Simulation summary

EV93 predicts that the (11-20) surface of Sc2In2S in R-3m (3.5 Å film) has a N(E) within ~0.2 eV of E_F of 1.192 states/eV per atom. AM05 predicts that Mg2Pd3Sn in P-3m1 has a N(E) within ~0.2 eV of E_F of 0.344 states/eV per atom. PBEsol gives the Nb2IrPd(110) surface in P4/mmm (7.9 Å thick layer) a N(E) within ~0.2 eV of E_F of 0.912 states/eV per atom. PBEsol gives a slab model of the (110) surface of MnNi2Al3 (around 8 angstroms thick, outermost aluminum swapped out for zinc) a N(E) within ~0.2 eV of E_F of 0.685 states/eV per atom and a largest on-site spin moment of 3.279 Bohr magnetons. HSE06 predicts that the (101) surface of Cr8Rh in I4/mmm (5.4 Å film) has a N(E) within ~0.2 eV of E_F of 0.618 states/eV per atom. r2SCAN gives the CaIrIn4(001) surface in Pmma (22.3 Å thick layer) a N(E) within ~0.2 eV of E_F of 0.379 states/eV per atom. AM05 gives the Sc3As2S(001) surface in Immm (11.3 Å thick layer) a N(E) within ~0.2 eV of E_F of 0.473 states/eV per atom. OFR2 predicts that Hf2WTiC4 in R3m has a N(E) within ~0.2 eV of E_F of 0.238 states/eV per atom.